At the HSE06 level, the calcium carbonate-IIIb (010) surface (12.1 Å thick) shows an electron affinity (EA) of 1.13 eV.
According to PBEsol, a 2D sheet of GeO6Pd2 [C2/m, No. 12] (N = 2 layers) has an electron affinity (EA) of 6.45 eV.
At the HSE06 level, the (101) surface of Cs2PoCl2Br4 [I4/mmm] (6.3 Å film) shows an electron affinity (EA) of 3.16 eV.
At the r²SCAN level, the BaLa2O6Sn (001) surface [P21/c, No. 14] (8.7 Å thick) shows an electron affinity (EA) of 0.82 eV.
At the r²SCAN level, a (101) slab of rubidium hexabromotellurate(IV) (Rb2TeBr6) [I4/m, No. 87] (12.4 Å thick) shows an electron affinity (EA) of 3.92 eV.
According to HISS, the CaSb (11-20) surface [R3m, No. 160] (7.2 Å thick) has an electron affinity (EA) of 3.68 eV.
At the r²SCAN level, the BiLaO3 (100) surface [Pnma, No. 62] (6.5 Å thick) shows an electron affinity (EA) of 2.66 eV.
At the HISS level, the MgPbSSe (11-20) surface [P-6m2, No. 187] (4.0 Å thick) shows an electron affinity (EA) of 3.08 eV.
At the PBEsol level, the Ge2InKO6 (001) surface [C2/c, No. 15] (10.9 Å thick) shows an electron affinity (EA) of 4.57 eV.
At the SG4 level, the (110) surface of Pb7S5Se2 [P-1] (8.2 Å film) shows an electron affinity (EA) of 3.46 eV.
According to LDA, the Hg2S4Si (101) surface [I-42m, No. 121] (15.1 Å thick) has an electron affinity (EA) of 5.02 eV.
According to HSE06, the Lu2S2Te (010) surface [Immm, No. 71] (13.1 Å thick) has an electron affinity (EA) of 3.21 eV.
At the HISS level, a (001) thin film of AsCaLi (ca. 8 Å thick, outermost calcium exchanged for strontium) shows an electron affinity (EA) of 1.43 eV.
At the r²SCAN level, the (100) surface of Cd4ZnS4Te [I-4m2] (8.3 Å film) shows an electron affinity (EA) of 4.01 eV.
At the LDA level, a sheet of CaPS3 shows an electron affinity (EA) of 4.34 eV.
According to HISS+SOC, the AlAsInSb (11-20) surface [P3m1, No. 156] (8.6 Å thick) has an electron affinity (EA) of 3.66 eV.